Q: What does PBEsol on rescaled r2SCAN geometries give for an unsupported (100) film with a thickness of 0.67 nm, made of NbP [I4$_{1}$md, No. 109] (thickness: 4 atomic layers, top-side adsorbate: ordered O at 2.6 atoms/nm², temperature: 300 K, transport direction: [010]) (remark: not checked against measurements; functionals differ widely on its moments)?
A: The ballistic conductance per width is 2.49 G₀/nm, the ballistic conductance per cross-sectional area is 0.290 ×10¹⁵ S/m², the ratio to the bulk's ballistic conductance per area is 4.50, the ratio to the bulk's conductivity (at the same constant relaxation time) is 2.30 and the ratio to the clean film's ballistic conductance (along the same crystal direction) is 0.598.